Formula & Symmetry & Method & Result \\
\hline
scheelite-type CaMoO4 & I41/a & DFT-r2SCAN & elongation ratio of the Wulff shape 1; particle flatness (Wulff model) 1.17; percentage area of the main crystallographic form in the equilibrium habit 39.7 %; mean surface energy of the equilibrium morphology 0.64 J/m²; formation energy at a particle size of 5 nm -2.689 eV/atom; sphericity of the equilibrium crystal shape 0.94 \\
Li6Ag2Sn & R-3m & r²SCAN+rVV10 & elongation ratio of the Wulff shape 1; particle flatness (Wulff model) 1.023; percentage area of the main crystallographic form in the equilibrium habit 25 %; mean surface energy of the equilibrium morphology 0.71 J/m²; formation energy at a particle size of 5 nm -0.146 eV/atom; sphericity of the equilibrium crystal shape 0.97 \\
Nb2B3 & Cmcm & r²SCAN+rVV10 & elongation ratio of the Wulff shape 1.03; particle flatness (Wulff model) 1.01; mean surface energy of the equilibrium morphology 3.02 J/m²; formation energy at a particle size of 5 nm -0.591 eV/atom; sphericity of the equilibrium crystal shape 0.93 \\
MoRhP & Pnma & r²SCAN+rVV10 & elongation ratio of the Wulff shape 1.03; particle flatness (Wulff model) 1.05; percentage area of the main crystallographic form in the equilibrium habit 34 %; mean surface energy of the equilibrium morphology 2.46 J/m²; formation energy at a particle size of 5 nm -0.397 eV/atom; sphericity of the equilibrium crystal shape 0.95 \\
TiSn(BO3)2 & R-3 & DFT-r2SCAN & elongation ratio of the Wulff shape 1; particle flatness (Wulff model) 4.72; percentage area of the main crystallographic form in the equilibrium habit 60 %; mean surface energy of the equilibrium morphology 0.24 J/m²; formation energy at a particle size of 5 nm -2.473 eV/atom; sphericity of the equilibrium crystal shape 0.622 \\
Sb4Te3 & R-3m & r²SCAN+D4 & elongation ratio of the Wulff shape 1; particle flatness (Wulff model) 2.85; percentage area of the main crystallographic form in the equilibrium habit 57 %; mean surface energy of the equilibrium morphology 0.25 J/m²; formation energy at a particle size of 5 nm -0.006 eV/atom; sphericity of the equilibrium crystal shape 0.74 \\
LaCrO3 & R-3c & r²SCAN+U & elongation ratio of the Wulff shape 1; particle flatness (Wulff model) 1.04; percentage area of the main crystallographic form in the equilibrium habit 46 %; mean surface energy of the equilibrium morphology 1.51 J/m²; formation energy at a particle size of 5 nm -3.054 eV/atom; sphericity of the equilibrium crystal shape 0.927 \\
ZrNbN & P4/nmm & DFT-r2SCAN & elongation ratio of the Wulff shape 1; particle flatness (Wulff model) 1.05; percentage area of the main crystallographic form in the equilibrium habit 42 %; mean surface energy of the equilibrium morphology 1.99 J/m²; formation energy at a particle size of 5 nm -1.015 eV/atom; sphericity of the equilibrium crystal shape 0.88 \\